DFT results

KSbF6 (P42/mcm) by r2SCAN meta-GGA → electron density of states mass 0.91 m_e, effective density of conduction states at 300 K 2.2e+19 per cm³, distance to the next conduction band 0.54 eV, hole mass 13 m_e, hole density of states mass 12 m_e, effective density of valence states at 300 K 1e+21 per cm³